Within optB86b-vdW+U, LaMnSbO6 [P312, No. 149] (remark: doubtful) is found to have a hole mass (harmonic mean over directions) of 3.381 m_e.
Within MS-B86bl, SrIr2In2 [I4/mmm] is found to have a density of states within about 0.2 eV of the Fermi level of 0.462 states/eV per atom.
Within SCAN+rVV10, AlGaSeS [Pm] (remark: doubtful: the cell isn't fully relaxed) is found to have a volume of 23.4 Å³/atom.
Within r²SCAN+D3(BJ), HfSeTe [P3m1, No. 156] (+3% biaxial strain in the (0001) plane, other dimensions held) is found to have a mean distance to the nearest neighbour of 2.766 Å, a shortest distance from Hf to its first shell of neighbours of 2.694 Å and a longest distance from Hf to its first shell of neighbours of 2.909 Å.
Within HSE06 hybrid DFT, Sc2ZrIn [P4/mmm, No. 123] (+2% biaxial strain in the (001) plane, other dimensions held) is found to have a calculated band gap of 0.00 eV.
Within r2SCAN meta-GGA, Cs3KH4O4 [P1, No. 1] is found to have a lowest optical phonon at the zone centre (negative if imaginary) of 43.29 cm⁻¹, a mean electronic relative permittivity of 2.663 and a long-wavelength refractive index (mean over directions) of 1.632.
Within GGA-PBEsol, In2Ga2BN5 [I-4m2, No. 119] is found to have a lowest optical phonon at the zone centre (negative if imaginary) of -262.0 cm⁻¹.
CaScZn4 [F-43m, No. 216] (on the lattice of CaYZn4) was studied in r2SCAN meta-GGA, where its density of states within about 0.2 eV of the Fermi level equals 0.485 states/eV per atom, its Drude plasma energy (mean over directions) equals 4.889 eV and its resistivity times mean free path, ρλ (mean over directions) equals 12.73 10⁻¹⁶ Ω m².
Within GGA-PBEsol, Cd3Hg3Se2TeS3 [Cm, No. 8] is found to have a formation energy of -0.36 eV/atom.
Within r2SCAN meta-GGA, spinel cadmium indate (+2% biaxial strain in the (110) plane) is found to have an energy relative to the unstrained cell of 7.747 meV/atom and a mean in-plane stress, positive in tension of 4.459 GPa.
Ca2AuMg [P4/mmm, No. 123] was studied in GGA-PBEsol, where its bulk modulus equals 39 GPa.
ZrSnSe2Te2 [C2/m] was studied in PET-MAD-S 1.6 (machine-learned potential), where its bulk modulus equals 19 GPa.
SnPb [P4/mmm] was studied in LAK, where its elastic Debye temperature equals 105.5 K.
ScGeIO6 [P312] was studied in HSE06 hybrid DFT (remark: without LO-TO splitting), where its highest zone-center phonon equals 699 cm-1.
Within MS2, CsRbCaCl4 [I4mm, No. 107] is found to have a hole mass (harmonic mean over directions) of 3.091 m_e.
Within GGA-PBEsol, ScZrW4 [F-43m, No. 216] is found to have a Poisson's ratio (Hill average) of 0.327, a longitudinal speed of sound in a polycrystal of 4.911 km/s, a transverse speed of sound in a polycrystal of 2.490 km/s and an elastic Debye temperature of 316.8 K.